Calculated properties

α-alumina (space group No. 167), Os_{Al}, overall spin moment 2 μB when the defect charge is +1, 1 μB when it is 0 by HSE06 → transition level above valence band (+1/0) 3.51 eV, transition level below conduction band (+1/0) 4.60 eV
one NH3 molecule on free-standing monolayer h-BN with a triangular nine-atom hole (six B and three N) whose 9 rim atoms each carry one H, permeation TS by r²SCAN+rVV10 → distance of its centre of mass from the sheet's mid-plane 0.24 Å, lateral distance of its centre of mass from the defect's centre 0.27 Å, acute angle between the line from the molecule's N to the mean of its H and the sheet's normal 60 degrees, Bader charge of the molecule 0.02 e, shortest distance from the molecule's N to the sheet's H 2.13 Å, shortest distance from the molecule's H to the sheet's H 2.02 Å